Cu (Fm-3m), interstitial He at the 1/2⟨110⟩ 60° dislocation, Burgers vector 1/2⟨110⟩, line along ⟨110⟩, glide plane (111), one defect per 7.6 Å of line by PBEsol => distance from He to its nearest atom (at the core) 1.78 Å, Löwdin charge of He (at the core) 0.06 e, distance of its best site from the core's centre 2.5 Å, excess Voronoi volume of its best site in the clean core 3.7 %